First-principles data

[r2SCAN] HfZrSn(100) surface [P4/nmm, No. 129], film 8.2 angstroms in thickness: surface energy = 1.82 J/m²
[SevenNet-0 (machine-learned potential)] MgZrRuRh(110) surface [F-43m, No. 216], film 4.5 angstroms in thickness: surface energy = 1.58 J/m²
[HSE06] thallium(III) fluoride(100) surface [Pnma, No. 62], film 8.8 angstroms in thickness (remark: doubtful: it includes the strain energy of another functional's geometry): surface energy = 0.77 J/m²
[HSE06] Mn3Pt(311) surface [Pm-3m, No. 221], film 4.3 angstroms in thickness (remark: doubtful: it includes the strain energy of another functional's geometry): surface energy = 0.74 J/m²
[TM] TiSiO4 [P-421m], (100) surface, 8.7 Å film (remark: doubtful: it includes the strain energy of another functional's geometry): surface energy = 1.08 J/m²
[HISS] HfZr3CN3(110) surface [P4mm, No. 99], film 9.1 angstroms in thickness (remark: doubtful: it includes the strain energy of another functional's geometry): surface energy = 1.64 J/m²
[PET-OMat-S (machine-learned potential)] Ca3Mg2In3(010) surface [Immm, No. 71], film 4.9 angstroms in thickness: surface energy = 0.48 J/m²
[LDA] Ti6Sn2O(0001) surface [P-3m1, No. 164], film 18.9 angstroms in thickness (remark: doubtful: it includes the strain energy of another functional's geometry): surface energy = 2.08 J/m²
[PBEsol] LaRuFeP2(100) surface [I-4m2, No. 119], film 9.8 angstroms in thickness: surface energy = 1.89 J/m²
[r²SCAN+rVV10] Pd2AsSe [P21/c], (001) surface, 14.2 Å film (remark: doubtful: it includes the strain energy of another functional's geometry): surface energy = 1.07 J/m²
[MACE-MPA-0 (machine-learned potential)] YCoRuGe2(100) surface [I-4m2, No. 119], film 6.1 angstroms in thickness: surface energy = 1.66 J/m²
[PBEsol] Zr5Fe4Co(101) surface [P4/mmm, No. 123], film 9.2 angstroms in thickness: surface energy = 2.56 J/m²